Crystal & System & Method & Remark & Result \\
\hline
reaction Ru(Me-amd)2(CO)2* + H* → Ru(Me-amd)(CO)2* + HMe-amd* on Ru(0001) & HMe-amd: N,N'-dimethylacetamidine, Me-amd: N,N'-dimethylacetamidinate & harmonic transition-state theory on optB88-vdW//rev-vdW-DF2 & the same calculation in rev-vdW-DF2 missed its lab check on barriers; the saddle is only one stage's, and another may be higher; DFT didn't follow the whole path & log10 of the site-normalized forward rate constant in s⁻¹ at unit coverages, 200 °C 6.1; log10 of the site-normalized forward rate constant in s⁻¹ at unit coverages, 300 °C 7.5; log10 of the site-normalized forward rate constant in s⁻¹ at unit coverages, 400 °C 8.5; lg(k$_{rev}$/s⁻¹) at 300 °C, site-normalised, unit coverages -1.6 \\
the reaction CCHCHCHC* → CCHCHCC* + H* on Mo(110) & - & harmonic transition-state theory on r2SCAN+rVV10//rev-vdW-DF2 & the same calculation in rev-vdW-DF2 missed its lab check on barriers & log₁₀ of the forward rate constant k$_{f}$ (s⁻¹) at 200 °C 7.8; log₁₀ of the forward rate constant k$_{f}$ (s⁻¹) at 300 °C 8.7; log₁₀ of the forward rate constant k$_{f}$ (s⁻¹) at 400 °C 9.3; lg(k$_{rev}$/s⁻¹) at 300 °C, site-normalised, unit coverages 3.4 \\